{"compound": "glassy InGaZnO4", "system": "O atom (bonded to 1 In, 2 Ga and 1 Zn at 1.86 to 2.33 Å), pristine, quenched model 4", "method": "r²SCAN with semicore states", "remark": "such values missed their lab check; a learned potential made the glass", "¹⁷O C_Q [MHz]": 3.17}